LiMn2S4 (Fd-3m), -0.75% uniaxial strain along [110]
functional: PBE
highest spin magnetic moment among all atomic sites: 2.451 μ_B
E_strain: 0.211 meV atom⁻¹
σ_uniaxial (tensile > 0): -0.541 GPa

cubic Co3Fe (Pm-3m)
functional: PBE
average DOS within approximately ±0.2 eV of the Fermi level: 1.054 states/eV per atom
spin polarisation in the vicinity of the Fermi level: -54.43 %
highest spin magnetic moment among all atomic sites: 2.541 μ_B

NiCo2AgAl2 (P-4m2)
functional: PBEsol
average DOS within approximately ±0.4 eV of the Fermi level: 1.071 states/eV per atom
spin polarisation in the vicinity of the Fermi level: -61.43 %
highest spin magnetic moment among all atomic sites: 1.848 μ_B

cubic LiI, at 3 gigapascals
functional: PBE
theoretical band-gap energy: 4.4 eV
expt.: LiI (rock salt, Fm-3m) at ambient pressure: band gap = 6.1 eV (mostly low-temperature values)

SnPtS4 (P-3m1)
functional: LDA+SOC
remark: doubtful: it includes the strain energy of another functional's geometry
heat of formation: -0.5 eV atom⁻¹

tetragonal GeSnO2 (P4mm)
functional: HSE06@PBE
theoretical band-gap energy: 1.3 eV

orthorhombic FeCoB2 (Imma)
functional: PET-OMat-S (machine-learned potential)
Hill shear modulus: 140.7 GPa
Young's modulus (Voigt–Reuss–Hill average): 359.9 GPa

tetragonal Cd6S3Se2Te (P4/mmm), at 8 gigapascals
functional: LDA
remark: doubtful
average DOS within approximately ±0.4 eV of the Fermi level: 0.165 states/eV per atom

hexagonal NbWSe4 (P-6m2), +1.2% (0001) biaxial strain
functional: rev-vdW-DF2
mean atomic volume: 22 Å³/atom

SrCu2O2 (I41/amd), +2% biaxial strain in the (110) plane
functional: r2SCAN
εzz (z normal to the (110) plane): -2.522 %

trigonal WMoSeTe3 (P3m1)
functional: rev-vdW-DF2
a-axis length: 3.477 Å
c-axis length: 13.81 Å
ρ: 8.515 g/cm3
avg. NN distance rNN: 2.675 Å
d_min(Te–first shell): 2.726 Å
maximum first-shell bond length around tellurium: 2.731 Å

monoclinic HfSnSiGeO8 (Cm)
functional: MACE-MPA-0 (machine-learned potential)
heat of formation: -2.4 eV atom⁻¹

rhombohedral LiF2H (R-3m)
functional: PBE
remark: without LO-TO splitting
ω_max(Γ): 1766 1/cm

zinc-blende CdS (F-43m), uniaxial [001] strain of +3%, laterally clamped
functional: PBEsol
remark: doubtful
static relative permittivity: 10
expt.: unstrained CdS (P63mc): static permittivity = 10

WS2, sheet, +4.5% uniaxial strain along a shortest lattice vector
functional: PBE
E_vac − E_VBM: 5.6 eV

orthorhombic PrTiFe11 (Imm2)
functional: PBE
mean atomic volume: 13 Å³/atom

tetragonal W2MoGe3Si3 (I4mm), +2% biaxial strain in (001), no Poisson relaxation
functional: WC
remark: doubtful: the average over energy may be far from the value at the Fermi level itself, and can even change the other way
average DOS within approximately ±0.2 eV of the Fermi level: 0.166 states/eV per atom

orthorhombic BAl3As3Sb (Ima2)
functional: SevenNet-0 (machine-learned potential)
compression modulus: 70 GPa

Ti9Nb (P-6m2)
functional: CHGNet 0.3.0 (machine-learned potential)
mean atomic volume: 18 Å³/atom

CoRh2O4 (Fd-3m), -1% biaxial strain in the (001) plane
functional: r2SCAN
remark: doubtful
reciprocal of the direction-averaged inverse hole effective mass: 1.591 m_e

monoclinic KCrO2 (C2/m), -2% (100) biaxial strain
functional: PBEsol
highest spin magnetic moment among all atomic sites: 2.588 μ_B
E_strain: 7.482 meV atom⁻¹
average in-plane stress (tensile positive): -5.047 GPa

orthorhombic InV2CoH6 (Amm2)
functional: PET-OMat-S (machine-learned potential)
lowest q = 0 optical phonon frequency ν_opt (minus sign if imaginary): -488.6 1/cm

monoclinic Zr3GeO8 (Cm)
functional: PBEsol
heat of formation: -3.0 eV atom⁻¹

hexagonal ThAu2 (P6/mmm)
functional: rVV10
heat of formation: -0.7 eV atom⁻¹